Calculated properties

When a short-circuited TiN(111)/Hf0.5Zr0.5O2(001)/TiN(111) capacitor with a polar Pca2_1 film and Ti-terminated electrodes (8 cation planes thick, ordered alloy, rock-salt TiN strained to fit the film, abrupt single-domain model, polarization counted from cubic fluorite, with Sc in place of all the outermost cations and 1/2 O removed for each outermost cation at its top interface, polarized toward the top interface) is calculated with r2SCAN+rVV10 (remark: not checked against measurements; the film became distorted at an interface), the film-center-to-bulk ratio of out-of-plane polarization is 89 %.
We ran BEEF-vdW on rev-vdW-DF2 geometries on an ordered monolayer of the alcohol C10H5F17O (R-OH → RO* + ½ H2, R = 1H,1H,2H,2H-perfluorodecyl) on pristine (111) facet of Al (2.42 molecules per nm², 1 per cell) (remark: this kind of calculation missed its lab check; such changes were mostly too negative; a thicker slab binds a little more weakly) and found that its work-function modification Δϕ due to the coating is -0.45 eV.
We ran rev-vdW-DF2 on CH3OH adsorbed on Ir(211) precovered with 12.8 F per nm² (1.09 nm² cell) and found that its Bader net charge Q_ads is 0.28 e, its ΔΦ_ads is -0.39 eV and its upper end of the adsorbate's harmonic vibrational spectrum is 3120 cm⁻¹.
When gaseous SnCl3(O2CH) (name: trichloro(formato)tin) is calculated with G0W0@ωB97X-D3(BJ)//ωB97X-D3(BJ), the ionisation energy of occupied level 1, counted from the highest, degenerate levels grouped is 12.0 eV.